{"formula": "lithium niobite (LiNbO₂)", "case": "Ca_Li defect, 1 in 8", "xc": "rMS-RPBEl", "substitution energy [eV]": 1.87}
{"formula": "purple plague (AuAl2)", "sg": "Fm-3m", "case": "Ta substituting for Al, 1 in 32", "xc": "r²SCAN", "remark": "doubtful", "substitution energy [eV]": 1.81}
{"formula": "wolframite-type scandium tantalate", "case": "Lu_Ta defect, 1 in 4", "xc": "HSE", "substitution energy [eV]": 4.77}
{"formula": "monoclinic Sn₃Mn₂O₈", "sg": "C2/m", "case": "N_O defect (next to 3 Sn), 1 in 16", "xc": "r2SCAN+rVV10", "remark": "doubtful: it includes the strain energy of another functional's geometry", "substitution energy [eV]": 3.93}